{"compound": "monoclinic Mg₂CrPd₈", "space_group": "C2/m", "method": "r2SCAN meta-GGA", "DOS at EF [per eV per atom]": 0.72}
{"compound": "ScNiGe3", "space_group": "Cmmm", "method": "r2SCAN meta-GGA", "density ρ [g/cm³]": 6.36}
{"compound": "triclinic C₆H₁₀", "space_group": "P1̄", "method": "r²SCAN with spin–orbit coupling", "magnitude of the valence-band spin splitting [meV]": 0.00, "linear-in-k valence-band spin-splitting parameter [eV Å]": 0.00, "conduction-band spin splitting Δc [meV]": 0.00, "SOC-induced spin-splitting parameter α (conduction band) [eV Å]": 0.00}
{"compound": "orthorhombic MgRuCuGa", "space_group": "Pmmm", "method": "r2SCAN meta-GGA", "B0 [GPa]": 143}
{"compound": "tetragonal Y₂TiNi₃Ge₄", "space_group": "P4̄m2", "method": "r2SCAN meta-GGA", "imaginary part of the interband dielectric function at 0.5 eV": 34, "imaginary part of the interband dielectric function at 0.75 eV": 32, "imaginary part of the interband dielectric function at 1 eV": 27, "imaginary part of the interband dielectric function at 1.25 eV": 29, "imaginary part of the interband dielectric function at 1.5 eV": 30, "imaginary part of the interband dielectric function at 2 eV": 17}
{"compound": "monoclinic RhV₃O₉", "space_group": "C2/c", "method": "r2SCAN meta-GGA", "E_hull [meV/atom]": 5, "E_coh per atom [eV per atom]": 5.65, "density ρ [g/cm³]": 3.39}
{"compound": "orthorhombic Y₇CuS₅", "space_group": "Cmcm", "method": "r2SCAN meta-GGA", "DOS at EF [per eV per atom]": 0.52}
{"compound": "monoclinic AgAuZn₄", "space_group": "C2/m", "method": "r2SCAN meta-GGA", "density of states at the Fermi level with spin-orbit coupling [per eV per atom]": 0.21}
{"compound": "MoI3", "space_group": "P63/mcm", "method": "r²SCAN+U+rVV10", "Mo-site μ_spin magnitude (incl. SOC) [Bohr magnetons]": 2.47}
{"compound": "KCeCoS3", "space_group": "Cmcm", "method": "HSE06 hybrid DFT", "calculated minimum direct band gap [eV]": 1.20}
{"compound": "monoclinic Hf₄Ru₂In₅", "space_group": "P2/m", "method": "r2SCAN meta-GGA", "hafnium 5d density of states at the Fermi energy per eV per hafnium atom": 0.65, "ruthenium 4d density of states at the Fermi energy per eV per ruthenium atom": 0.44, "indium 5s density of states at the Fermi energy per eV per indium atom": 0.039, "indium 5p density of states at the Fermi energy per eV per indium atom": 0.35}
{"compound": "Mg2RuZn6", "space_group": "C2/m", "method": "r2SCAN meta-GGA", "remark": "elastically unstable", "elastic modulus c46 [GPa]": -10.2}
{"compound": "monoclinic Mg₇Zn₂Al₂", "space_group": "C2/m", "method": "r2SCAN meta-GGA", "number of electrons in occupied 3d states per Zn atom": 10, "centroid of the occupied Zn 3d PDOS (EF = 0) [eV]": -7.79, "number of electrons in occupied 3p states per Al atom": 3.3, "centroid of the occupied Al 3p PDOS (EF = 0) [eV]": -3.11}
{"compound": "ScNi4Ge2", "space_group": "P42/mnm", "method": "r2SCAN meta-GGA", "remark": "metallic, and in good metals electrons carry most of the heat", "ratio of bulk modulus to shear modulus": 2.74, "longitudinal sound velocity [km/s]": 5.67, "transverse speed of sound [km/s]": 2.81, "average speed of sound [km/s]": 3.15, "characteristic Debye temperature Θ [K]": 398, "minimum lattice thermal conductivity [W/mK]": 1.1}
{"compound": "tetragonal Ca₃Ag₂Au", "space_group": "P4/mmm", "method": "r2SCAN meta-GGA", "calculated E_gap [eV]": 0.0}
{"compound": "trigonal HgGeTeO₆", "space_group": "P312", "method": "r²SCAN shifted to the HSE06 gap", "calculated absorption onset relative to the band gap [eV]": 1.10, "direct optical absorption onset E_onset at 10 μm⁻¹ [eV]": 4.33, "589 nm absorption coefficient due to k-conserving transitions [per μm]": 0.00, "ideal solar cell efficiency for a 0.5 μm thick absorber with direct absorption only [%]": 1.2}